crystal, space group, case, theory, remark, ΔE_sub [eV]
tetragonal CaCuBi, "P4/nmm, #129", "substitutional Sb impurity at the Bi site, substituted fraction x = 1/8", PBEsol, -, -0.51
GaSBr, Pmn21, "Pb substituting for Ga, 1 in 8", rVV10, -, 1.66
famatinite Cu3SbS4, -, "substitutional Ta impurity at the Sb site, substituted fraction x = 1/4", SOGGA11, doubtful: it includes the strain energy of another functional's geometry, -3.05
tetragonal Rb2TeO4, "I4/mmm, #139", "substitutional N impurity at the O site (next to 2 Te), substituted fraction x = 1/20", SevenNet-0 (machine-learned potential), -, 4.27
cubic SiN2, "Pa-3, #205", "substitutional Sn impurity at the Si site, substituted fraction x = 1/16", PBEsol, -, 4.81
tetragonal Rb3MgH5, "I4/mcm, #140", "substitutional Au impurity at the Mg site, substituted fraction x = 1/4", WC, doubtful: it includes the strain energy of another functional's geometry, 0.96
CuBS2, I-42d, "Ga substituting for B, 1 in 10", r2SCAN, -, -0.58
tetragonal PtNiSi, "P4/nmm, #129", "substitutional In impurity at the Si site, substituted fraction x = 1/8", LDA, doubtful: it includes the strain energy of another functional's geometry, 1.93
monoclinic IrP2, "P2_1/c, #14", "substitutional Ni impurity at the Ir site, substituted fraction x = 1/12", vdW-DF-cx, doubtful: it includes the strain energy of another functional's geometry, 1.60
monoclinic In6AlP3As4, "Cm, #8", "substitutional S impurity at the As site (site 4 of 4), substituted fraction x = 1/12", PET-MAD-S 1.6 (machine-learned potential), -, -1.39
cubic La3CoSn, "Pm-3m, #221", "substitutional Cu impurity at the Co site, substituted fraction x = 1/8", MACE-MPA-0 (machine-learned potential), -, 1.14
Ag7Al3, Pm, "Cd substituting for Ag (site 3 of 7), 1 in 28", PET-OMat-S (machine-learned potential), -, 0.02
Ti4Pt3NiGe4, R3m, "Pd substituting for Ni, 1 in 4", MACE-MPA-0 (machine-learned potential), -, -0.06
trigonal GeSb4Se7, "P-3m1, #164", "substitutional Cl impurity at the Se site (site 3 of 4), substituted fraction x = 1/28", r2SCAN+rVV10, -, -0.01
monoclinic Sc2GaAlN4, "P2/m, #10", "substitutional Sn impurity at the Al site, substituted fraction x = 1/4", r2SCAN, -, 4.42
hexagonal Ca5Ir3O12, "P-62m, #189", "substitutional Se impurity at the O site (4-fold site), substituted fraction x = 1/24", rev-vdW-DF2, doubtful: it includes the strain energy of another functional's geometry, 3.01